DFT results

C8H12FN7O3 in P-1, triclinic by r²SCAN+rVV10 -> number of electrons in occupied 2p states per C atom 2.2, occupied C 2p band center relative to the valence band maximum -6.18 eV, number of electrons in occupied 1s states per H atom 0.5, occupied H 1s band center relative to the valence band maximum -7.57 eV, number of electrons in occupied 2p states per O atom 4.8, occupied O 2p band center relative to the valence band maximum -3.72 eV
CaIn2Si2O8 in P21/c, monoclinic by r²SCAN -> number of electrons in occupied 5s states per In atom 0.5, occupied In 5s band center relative to the valence band maximum -5.00 eV, number of electrons in occupied 5p states per In atom 0.7, occupied In 5p band center relative to the valence band maximum -3.11 eV, number of electrons in occupied 3p states per Si atom 0.9, occupied Si 3p band center relative to the valence band maximum -3.48 eV
LaNi2Ge2 in P4/nmm by r²SCAN -> number of electrons in occupied 4s states per Ge atom 1.4, centre of gravity of the occupied Ge 4s states with respect to the Fermi energy -8.86 eV, number of electrons in occupied 4p states per Ge atom 3.0, centre of gravity of the occupied Ge 4p states with respect to the Fermi energy -3.17 eV
Mg3RhAu2 in P4/mmm, tetragonal by r²SCAN -> number of electrons in occupied 4d states per Rh atom 8.9, centre of gravity of the occupied Rh 4d states with respect to the Fermi energy -1.97 eV, number of electrons in occupied 5d states per Au atom 9.8, centre of gravity of the occupied Au 5d states with respect to the Fermi energy -5.07 eV
MoNi5 in P-62m, hexagonal by r²SCAN -> number of electrons in occupied 4d states per Mo atom 5.4, centre of gravity of the occupied Mo 4d states with respect to the Fermi energy -3.49 eV, number of electrons in occupied 3d states per Ni atom 8.8, centre of gravity of the occupied Ni 3d states with respect to the Fermi energy -2.21 eV
La4Bi2SbP in P2/m, monoclinic by r²SCAN+rVV10 -> number of electrons in occupied 5d states per La atom 1.9, number of electrons in occupied 4f states per La atom 0.2, centre of gravity of the occupied La 4f states with respect to the Fermi energy -1.20 eV, number of electrons in occupied 6s states per Bi atom 1.6, centre of gravity of the occupied Bi 6s states with respect to the Fermi energy -10.08 eV, number of electrons in occupied 6p states per Bi atom 3.7
RbSr2IO6 in R-3, rhombohedral by r²SCAN -> number of electrons in occupied 4p states per Rb atom 5.9, occupied Rb 4p band center relative to the valence band maximum -9.05 eV, number of electrons in occupied 5p states per I atom 1.4, occupied I 5p band center relative to the valence band maximum -5.50 eV, number of electrons in occupied 2p states per O atom 5.1, occupied O 2p band center relative to the valence band maximum -1.83 eV
CaY3Mg8 in P3m1, trigonal by r²SCAN -> number of electrons in occupied 4d states per Y atom 2.4, centre of gravity of the occupied Y 4d states with respect to the Fermi energy -1.11 eV
LaCeBr6 in P-6 by r²SCAN+U -> number of electrons in occupied 5d states per La atom 1.6, number of electrons in occupied 4f states per La atom 0.2, occupied La 4f band center relative to the valence band maximum -1.73 eV, number of electrons in occupied 5d states per Ce atom 1.6, number of electrons in occupied 4f states per Ce atom 1.2, occupied Ce 4f band center relative to the valence band maximum -0.15 eV
C12H16ClN in P21 by r²SCAN+rVV10 -> number of electrons in occupied 3p states per Cl atom 5.7, occupied Cl 3p band center relative to the valence band maximum -0.71 eV
U2Ru3Si5 in C2/c, monoclinic by r²SCAN -> number of electrons in occupied 3p states per Si atom 2.6, centre of gravity of the occupied Si 3p states with respect to the Fermi energy -3.80 eV
RbCaBiCl6 in P-31c, trigonal by r²SCAN+rVV10 -> number of electrons in occupied 4p states per Rb atom 6.0, occupied Rb 4p band center relative to the valence band maximum -8.51 eV, number of electrons in occupied 6s states per Bi atom 2.0, occupied Bi 6s band center relative to the valence band maximum -8.56 eV, number of electrons in occupied 6p states per Bi atom 1.8, number of electrons in occupied 3p states per Cl atom 5.6
HfCoZn11 in C2/m, monoclinic by r²SCAN -> number of electrons in occupied 5d states per Hf atom 3.9, centre of gravity of the occupied Hf 5d states with respect to the Fermi energy -2.13 eV, number of electrons in occupied 3d states per Co atom 8.1, centre of gravity of the occupied Co 3d states with respect to the Fermi energy -1.77 eV, number of electrons in occupied 3d states per Zn atom 10, centre of gravity of the occupied Zn 3d states with respect to the Fermi energy -7.79 eV
Mg8Ir2Zn in C2/m by r²SCAN -> number of electrons in occupied 5d states per Ir atom 8.8, centre of gravity of the occupied Ir 5d states with respect to the Fermi energy -2.29 eV, number of electrons in occupied 3d states per Zn atom 10, centre of gravity of the occupied Zn 3d states with respect to the Fermi energy -7.38 eV
Mg10Zn3In3 in P-62m, hexagonal by r²SCAN -> number of electrons in occupied 3d states per Zn atom 10, centre of gravity of the occupied Zn 3d states with respect to the Fermi energy -7.53 eV, number of electrons in occupied 5s states per In atom 1.7, centre of gravity of the occupied In 5s states with respect to the Fermi energy -5.93 eV, number of electrons in occupied 5p states per In atom 3.8, centre of gravity of the occupied In 5p states with respect to the Fermi energy -2.64 eV
Cs2IrAgH6 in P-3m1, trigonal by r²SCAN -> number of electrons in occupied 5p states per Cs atom 6.0, occupied Cs 5p band center relative to the valence band maximum -8.00 eV, number of electrons in occupied 5d states per Ir atom 8.1, occupied Ir 5d band center relative to the valence band maximum -1.47 eV, number of electrons in occupied 4d states per Ag atom 9.9, occupied Ag 4d band center relative to the valence band maximum -2.49 eV
Sr2GdO4 in Pbam, orthorhombic by r²SCAN -> number of electrons in occupied 5d states per Gd atom 1.3, centre of gravity of the occupied Gd 5d states with respect to the Fermi energy -2.07 eV, number of electrons in occupied 4f states per Gd atom 7.0, centre of gravity of the occupied Gd 4f states with respect to the Fermi energy -2.50 eV, number of electrons in occupied 2p states per O atom 5.0, centre of gravity of the occupied O 2p states with respect to the Fermi energy -1.57 eV
SrAl2Cm2O7 in I4/mmm, tetragonal by r²SCAN -> number of electrons in occupied 2p states per O atom 5.1, occupied O 2p band center relative to the valence band maximum -2.80 eV
YInV2O8 in I-4m2, tetragonal by r²SCAN -> number of electrons in occupied 3d states per V atom 2.9, occupied V 3d band center relative to the valence band maximum -3.08 eV, number of electrons in occupied 2p states per O atom 4.8, occupied O 2p band center relative to the valence band maximum -2.01 eV
CaCo2(P2O7)2 in P1 by r²SCAN+U -> number of electrons in occupied 3d states per Co atom 6.7, occupied Co 3d band center relative to the valence band maximum -4.87 eV, number of electrons in occupied 3p states per P atom 1.1, occupied P 3p band center relative to the valence band maximum -5.43 eV, number of electrons in occupied 2p states per O atom 5.1, occupied O 2p band center relative to the valence band maximum -2.98 eV
In6Al7 in R-3m, rhombohedral by r²SCAN -> number of electrons in occupied 5s states per In atom 1.2, centre of gravity of the occupied In 5s states with respect to the Fermi energy -4.46 eV, number of electrons in occupied 5p states per In atom 1.7, centre of gravity of the occupied In 5p states with respect to the Fermi energy -3.91 eV, number of electrons in occupied 3p states per Al atom 2.0, centre of gravity of the occupied Al 3p states with respect to the Fermi energy -4.30 eV
Gd2ZnGa3 in Cm, monoclinic by r²SCAN -> number of electrons in occupied 4s states per Ga atom 1.1, centre of gravity of the occupied Ga 4s states with respect to the Fermi energy -6.91 eV, number of electrons in occupied 4p states per Ga atom 2.4, centre of gravity of the occupied Ga 4p states with respect to the Fermi energy -2.88 eV
LiAtO3 in P63, hexagonal by r²SCAN -> number of electrons in occupied 6p states per At atom 2.0, occupied At 6p band center relative to the valence band maximum -4.95 eV, number of electrons in occupied 2p states per O atom 5.0, occupied O 2p band center relative to the valence band maximum -2.16 eV
ZrTi4N6 in Cmcm, orthorhombic by r²SCAN -> number of electrons in occupied 4d states per Zr atom 2.1, centre of gravity of the occupied Zr 4d states with respect to the Fermi energy -4.67 eV, number of electrons in occupied 3d states per Ti atom 2.3, centre of gravity of the occupied Ti 3d states with respect to the Fermi energy -4.32 eV, number of electrons in occupied 2p states per N atom 4.2, centre of gravity of the occupied N 2p states with respect to the Fermi energy -4.60 eV
Ta4Ru5Ge in P4/mmm, tetragonal by r²SCAN -> number of electrons in occupied 4p states per Ge atom 2.7, centre of gravity of the occupied Ge 4p states with respect to the Fermi energy -5.10 eV
La7Co2In2 in Cmmm, orthorhombic by r²SCAN -> number of electrons in occupied 5d states per La atom 2.2, centre of gravity of the occupied La 5d states with respect to the Fermi energy -1.38 eV, number of electrons in occupied 4f states per La atom 0.2, centre of gravity of the occupied La 4f states with respect to the Fermi energy -1.18 eV, number of electrons in occupied 3d states per Co atom 7.9, centre of gravity of the occupied Co 3d states with respect to the Fermi energy -1.63 eV
Y2Ni3GaSn4 in P-4m2, tetragonal by r²SCAN -> number of electrons in occupied 4p states per Ga atom 2.3, centre of gravity of the occupied Ga 4p states with respect to the Fermi energy -4.22 eV, number of electrons in occupied 5s states per Sn atom 1.3, centre of gravity of the occupied Sn 5s states with respect to the Fermi energy -8.22 eV, number of electrons in occupied 5p states per Sn atom 3.0, centre of gravity of the occupied Sn 5p states with respect to the Fermi energy -3.54 eV
Ce(TeO3)2 in P21/c, monoclinic by r²SCAN -> number of electrons in occupied 5p states per Te atom 1.9, occupied Te 5p band center relative to the valence band maximum -3.92 eV, number of electrons in occupied 2p states per O atom 4.9, occupied O 2p band center relative to the valence band maximum -2.31 eV
YCo2GeB in I4mm, tetragonal by r²SCAN -> number of electrons in occupied 4d states per Y atom 2.1, centre of gravity of the occupied Y 4d states with respect to the Fermi energy -3.09 eV, number of electrons in occupied 3d states per Co atom 7.9, centre of gravity of the occupied Co 3d states with respect to the Fermi energy -2.01 eV, number of electrons in occupied 4s states per Ge atom 1.3, centre of gravity of the occupied Ge 4s states with respect to the Fermi energy -9.42 eV
YZrTe4 in P2/m, monoclinic by r²SCAN+rVV10 -> number of electrons in occupied 4d states per Y atom 2.0, number of electrons in occupied 4d states per Zr atom 2.8, number of electrons in occupied 5s states per Te atom 1.8, centre of gravity of the occupied Te 5s states with respect to the Fermi energy -10.30 eV, number of electrons in occupied 5p states per Te atom 4.4, centre of gravity of the occupied Te 5p states with respect to the Fermi energy -1.83 eV
Na4PaU3S8 in R-3m by r²SCAN -> number of electrons in occupied 3p states per S atom 4.7, centre of gravity of the occupied S 3p states with respect to the Fermi energy -4.07 eV
CsRb2GdF6 in C2/m, monoclinic by r²SCAN -> number of electrons in occupied 5p states per Cs atom 5.9, occupied Cs 5p band center relative to the valence band maximum -5.17 eV, number of electrons in occupied 4p states per Rb atom 6.0, occupied Rb 4p band center relative to the valence band maximum -7.85 eV, number of electrons in occupied 5d states per Gd atom 1.0, occupied Gd 5d band center relative to the valence band maximum -1.94 eV